Computed values

InSnVCl6 [P312]
functional: r2SCAN+U+rVV10
electron mass (in the ab plane): 3.0 m_e
electron mass (along c): 5.1 m_e

K2PbGeCl6 [R3]
functional: r2SCAN+rVV10
electron mass (in the ab plane): 1.2 m_e
electron mass (along c): 0.95 m_e

K2NO2P [No. 63]
functional: r2SCAN meta-GGA
electron mass (along a): 0.46 m_e
electron mass (along b): 0.53 m_e
electron mass (along c): 0.62 m_e

NaTl2AgI4 [P2/m]
functional: r2SCAN+rVV10
electron mass (at 5° from [101]): 0.25 m_e
electron mass (at 9° from [10−1]): 0.51 m_e
electron mass (along b): 0.71 m_e

AsO4Sb [No. 15]
functional: r2SCAN meta-GGA
electron mass (along c): 0.48 m_e
electron mass (along b): 0.89 m_e
electron mass (normal to the bc plane): 5.0 m_e

Cl10Cs3NRe2 [No. 139]
functional: r2SCAN+rVV10
electron mass (in the ab plane): 9.9 m_e
electron mass (along c): 2.5 m_e

CuO6PdTe [No. 15]
functional: r2SCAN meta-GGA
electron mass (along b): 2.0 m_e
electron mass (at 3° from a): 2.5 m_e
electron mass (at 3° from the normal to the ab plane): 7.7 m_e

C8H6Br2CuN2 [No. 12]
functional: r2SCAN+rVV10
electron mass (along b): 11 m_e